Simulation summary

Task: estimate the DD-r²SCAN result for the complex formed by a substitutional indium dopant and a substitutional platinum dopant (In_Si–Pt_Si) in diamond cubic silicon (net spin 0 μB at charge +1 and 1 μB at charge 0) (remark: the carrier changes its orbital on the way; such barriers missed their lab check, and real ones can be far lower).
Answer: Marcus capture barrier (electron capture at charge +1) 0.77 eV and Marcus capture barrier (hole capture at charge 0) 0.13 eV

Task: estimate the DFT-r2SCAN result for a sodium-for-indium substitution (Na_In) in bixbyite indium(III) oxide [Ia-3] (on the In site with 6 O neighbours at a mean 2.19 Å, net spin 1 μB at charge +1 and 0 μB at charge 0) (remark: the same atoms are lower as another defect; from an extrapolated curve; such barriers missed their lab check, and real ones can be far lower).
Answer: Marcus capture barrier (electron capture at charge +1) 0.01 eV

Task: estimate the HISS result for a carbon self-interstitial (Cᵢ) in 3C-silicon carbide (net spin 0 μB at charge +2 and 1 μB at charge +1) (remark: the carrier changes its orbital on the way; such barriers missed their lab check, and real ones can be far lower).
Answer: Marcus capture barrier (electron capture at charge +2) 0.34 eV, classical capture barrier from the configuration-coordinate curves (hole capture at charge +1) 0.19 eV and Marcus capture barrier (hole capture at charge +1) 0.16 eV

Task: estimate the DD-r²SCAN result for a vacancy of O next to a vacancy of O in HfZrO4 [Pc] (on the O site with 2 Hf + 2 Zr neighbours at a mean 2.19 Å and the O site with 2 Hf + 2 Zr neighbours at a mean 2.19 Å, net spin 1 μB at charge -1 and 0 μB at charge -2, in a metastable form at charge -2) (remark: one charge is never the lowest (negative U); such barriers missed their lab check, and real ones can be far lower).
Answer: Marcus capture barrier (electron capture at charge -1) 0.00 eV